Computed values

A vacancy–hydrogen defect pair (V_Si–H_i) in 4H-silicon carbide (4H polytype, charge -1, C3v symmetry, local vibrational mode: the 3rd highest of 3, mostly of atoms other than the defect's H, in a phonon gap) was studied in r2SCAN meta-GGA (remark: its lab check passed, but had no case like this; the ground state's spin is unsure), where its deuterium isotopic shift Δν in the harmonic approximation (D substituted for the defect H) equals -7.7 cm-1, its harmonic isotopic frequency ratio ω_H/ω_D (D substituted for the H atom of the defect) equals 1.012 and its isotopic shift Δω in the harmonic approximation (¹³C relative to ¹²C at a site 1.10 Å from the H of the defect) equals -8.2 cm-1.
Within r2SCAN meta-GGA, Si on Hf's site next to interstitial H in monoclinic HfO2 (P21/c) (charge +1, C1 symmetry, local vibrational mode: the 6th highest of 6, a bend or wag of H across its bond to O) (remark: may lie within the host's longitudinal optical band) is found to have a harmonic wavenumber shift Δν for ¹⁸O-for-¹⁶O substitution at one oxygen atom 0.99 Å from the defect's hydrogen of -5.4 cm-1.
A selenium–fluorine defect pair (Se_Si–F_i) in diamond cubic silicon (charge +1, C1 symmetry, local vibrational mode: the only one, mainly a stretch of Si-F) was studied in r2SCAN meta-GGA, where its harmonic frequency shift on substituting ³⁰Si for ²⁸Si at a neighboring site 1.62 Å from the defect F atom equals -10.1 cm-1.